Relaxed structures from a DFT study of the aqueous equilibrium [Au(CH3N5)(OH)(H2O)2]²⁺ + CH2N5⁻ ⇌ [Au(CH3N5)2(OH)2]⁺ + H2O; ligand, in any protonation state: 5-aminotetrazolate

They can include metastable forms and fragments. Learned potentials proposed many of the starting structures.

A dissolved species (1 Au, 2 C, 8 H, 10 N and 2 O atoms, charge +1, singlet), relaxed in B3LYP-D4 in a continuum of water:
23
pbc="F F F"
Au 0.001 -0.001 0.001
N 0.09 -2.796 -2.139
C -0.871 -2.687 -1.242
N -1.062 -1.685 -0.351
N -2.16 -1.976 0.391
N -2.649 -3.084 0.016
N -1.879 -3.55 -0.991
H 0.711 -1.983 -2.257
H 0.107 -3.585 -2.78
N -0.094 2.798 2.135
C 0.87 2.687 1.241
N 1.065 1.684 0.353
N 2.164 1.974 -0.387
N 2.651 3.083 -0.013
N 1.878 3.55 0.991
H -0.713 1.985 2.255
H -0.113 3.589 2.772
O -0.909 0.224 1.764
O 0.912 -0.227 -1.761
H -2.089 -4.436 -1.455
H 2.086 4.437 1.454
H -1.708 -0.331 1.747
H 1.711 0.328 -1.745

A dissolved species (1 Au, 2 C, 8 H, 10 N and 2 O atoms, charge +1, singlet), relaxed in B3LYP-D4 in a continuum of water:
23
pbc="F F F"
Au -0.922 -0.064 -0.349
N -1.414 2.595 1.837
C -0.205 2.415 1.321
N 0.181 1.447 0.463
N 1.497 1.618 0.187
N 1.941 2.614 0.836
N 0.914 3.129 1.55
H -2.188 2.143 1.341
H -1.599 3.424 2.395
N 0.45 -2.704 -2.168
C 1.02 -2.356 -1.021
N 0.643 -1.364 -0.186
N 1.492 -1.344 0.869
N 2.374 -2.246 0.722
N 2.113 -2.888 -0.439
H 0.776 -3.535 -2.653
H -0.513 -2.386 -2.308
O -1.959 -1.536 -1.159
O -2.43 1.205 -0.459
H 1.037 3.953 2.142
H 2.689 -3.67 -0.756
H -2.646 -1.135 -1.718
H -3.251 0.685 -0.449

A dissolved species (1 Au, 2 C, 8 H, 10 N and 2 O atoms, charge +1, singlet), relaxed in B3LYP-D4 in a continuum of water:
23
pbc="F F F"
Au 0.323 0.562 0.22
N 0.127 -0.664 -3.017
C 1.015 0.281 -2.746
N 1.254 0.867 -1.55
N 2.231 1.792 -1.713
N 2.596 1.814 -2.927
N 1.862 0.894 -3.594
H 0.109 -1.083 -3.943
H -0.243 -1.179 -2.208
N -1.676 -1.851 1.812
C -1.373 -0.734 2.446
N -0.611 0.29 1.994
N -0.568 1.246 2.955
N -1.247 0.877 3.96
N -1.758 -0.342 3.679
H -1.209 -2.003 0.905
H -2.231 -2.569 2.269
O 0.625 2.477 0.642
O -0.017 -1.351 -0.309
H 0.318 2.614 1.556
H 0.82 -1.83 -0.188
H -2.341 -0.842 4.353
H 1.993 0.732 -4.595

A dissolved species with 12 outer waters (1 Au, 2 C, 32 H, 10 N and 14 O atoms, charge +1, singlet), relaxed in B3LYP-D4 in a continuum of water:
59
pbc="F F F"
Au -1.477 -1.605 -0.371
N -2.01 0.747 2.158
C -0.875 0.785 1.47
N -0.466 -0.065 0.501
N 0.759 0.318 0.084
N 1.122 1.339 0.75
N 0.141 1.657 1.617
H -2.765 0.203 1.74
H -2.265 1.585 2.709
N -0.012 -3.885 -2.544
C 0.624 -3.596 -1.411
N 0.217 -2.735 -0.451
N 1.149 -2.716 0.526
N 2.099 -3.5 0.205
N 1.812 -4.061 -0.988
H 0.343 -4.638 -3.127
H -1.014 -3.67 -2.564
O -2.408 -3.103 -1.253
O -3.105 -0.497 -0.227
H 0.207 2.521 2.23
H 2.472 -4.774 -1.44
H -3.324 -2.818 -1.457
H -3.841 -0.962 -0.681
O -2.807 2.115 -1.043
H -2.911 1.175 -0.758
H -1.916 2.167 -1.463
O 0.152 3.953 3.005
H 0.931 4.288 3.474
H -0.042 4.595 2.261
O 0.976 4.53 -1.175
H 1.809 4.171 -0.774
H 1.259 5.194 -1.822
O 5.249 -6.295 -0.043
H 5.035 -5.572 0.599
H 6.172 -6.145 -0.298
O 4.439 -4.316 1.679
H 3.651 -3.956 1.214
H 5.054 -3.569 1.747
O -0.609 5.43 0.92
H -1.486 4.999 0.791
H -0.064 5.145 0.15
O 3.094 3.281 0
H 2.537 2.552 0.351
H 3.455 3.725 0.783
O -2.591 3.276 3.376
H -1.66 3.559 3.481
H -2.837 3.616 2.485
O -0.346 2.358 -2.272
H 0.145 3.128 -1.895
H 0.226 1.593 -2.107
O 3.468 -5.862 -2.037
H 4.17 -6.035 -1.352
H 3.941 -5.518 -2.811
O -3.037 4.089 0.758
H -2.978 3.334 0.107
H -3.816 4.603 0.498
O -4.985 -2.02 -1.624
H -5.3 -1.708 -2.487
H -5.762 -2.407 -1.19
